First-principles data

According to r²SCAN+rVV10, Sr3SiO (space group Pnma) has a bulk/shear modulus ratio of 1.39, a longitudinal wave speed cL of 5.02 km s⁻¹, a transverse sound velocity of 3.04 km s⁻¹, an average speed of sound of 3.36 km s⁻¹, a θD of 341 K and a κ_min of 0.72 W/mK.